With DFT (r2SCAN), we obtain for Na2Ti2As2O (I4/mmm) a volume of 18.0 Å³/atom.